Task: estimate the rev-vdW-DF2 result for the band of the bend of OH bonded to Hf (2 modes per cell) at the reacting site before the step Hf-O-H* + Ti(OMe)4 → Hf-O-Ti(OMe)3* + MeOH (earlier: HfCl4 binds at O-H and loses Cl as HCl, then H2O replaces the grafted group's Cl with OH, releasing HCl (three times)) on hydroxylated (101) face of α-cristobalite SiO2 with 4.9 OH nm⁻² present as single silanols (cell covering 1.6 square nanometres) (remark: such values missed their lab check in r2SCAN+rVV10; less sure, as it couples to atoms that were held).
Answer: intensity-weighted harmonic frequency ΣI_iω_i/ΣI_i 636 cm-1